With r²SCAN, we obtain for AlSb (F-43m) with 6.25% of the Sb atoms replaced by Se (1.1×10²¹ cm⁻³) (neutral dopants in a periodic supercell, undoped r2SCAN+rVV10 lattice parameters) (remark: not checked against measurements; rough, as the carriers share unlike valleys) an average linear lattice expansion if the cell were free to relax of -0.350 %, a (Δa/a)/N_dopant of -3.27 Å3 and a calculated lattice-strain component of ΔEg upon doping of -0.014 eV.

With r²SCAN+rVV10, we obtain for Se-doped 2H-WS₂ (P63/mmc, 6.25% of S sites substituted, 2.3×10²¹ cm⁻³) (layered bulk, ordered array of neutral dopants, undoped r2SCAN+rVV10 cell) (remark: not checked against measurements) an average linear lattice expansion if the cell were free to relax of 0.336 %, a (c − c₀)/c₀ expected on cell optimisation of 0.549 %, a basal-plane strain upon cell relaxation of 0.229 %, a (Δa/a)/N_dopant of 1.46 Å3 and a calculated lattice-strain component of ΔEg upon doping of 0.026 eV.

Calculations on cubic ZnS (F-43m) with In on 1.56% of the Zn sites (4.0×10²⁰ cm⁻³) (periodic array of neutral dopants, at the undoped r2SCAN lattice) with r²SCAN (remark: not checked against measurements) yield an average linear lattice expansion if the cell were free to relax of 0.243 %, a (Δa/a)/N_dopant of 6.08 Å3 and a calculated lattice-strain component of ΔEg upon doping of -0.034 eV.

With r²SCAN, we obtain for Ge (Fd-3m) with Be on 3.12% of the Ge sites (1.4×10²¹ cm⁻³) (periodic array of neutral dopants, at the undoped r2SCAN lattice) an average linear lattice expansion if the cell were free to relax of -0.508 % and a (Δa/a)/N_dopant of -3.72 Å3.

With r²SCAN, we obtain for zinc-doped silicon (Fd-3m) with a substitutional dopant concentration of 3.9×10²⁰ cm⁻³ (0.781 at.%) (neutral dopants on a regular lattice, r2SCAN cell of the dopant-free crystal) an average linear lattice expansion if the cell were free to relax of 0.017 % and a (Δa/a)/N_dopant of 0.45 Å3.